HSE06 predicts that the zinc blende lithium chloride (110) surface (3.8 Å thick) has a surface energy of 0.19 J/m2.